DFT results

Task: estimate the DFT-HSE06 result for LaGeAlTiO₆ (space group F4̄3m, no. 216).
Answer: calculated band gap Eg 4.08 eV

Q: What does GW (G0W0 from PBEsol) give for CdZnS₂ (space group R3m, no. 160)?
A: The calculated minimum direct energy gap is 2.346 eV.

Task: estimate the DFT-PBEsol result for Ta₅NbN₆ (space group P6̄, no. 174) (-1.2% strain applied along the [112̄0] axis).
Answer: electronic DOS in a window of about ±0.4 eV centered on the Fermi energy 0.107 states/eV per atom, energy difference ΔE with respect to the unstrained lattice 2.433 meV atom⁻¹ and axial stress under uniaxial loading (tensile positive) -5.471 GPa

Task: estimate the MACE-MPA-0 (machine-learned potential) result for Na₉Ga₄ (space group Cmcm, no. 63) ((001) in-plane biaxial strain of +2%).
Answer: energy difference ΔE with respect to the unstrained lattice 2.572 meV atom⁻¹ and ⟨σ∥⟩ (tension positive) 0.729 GPa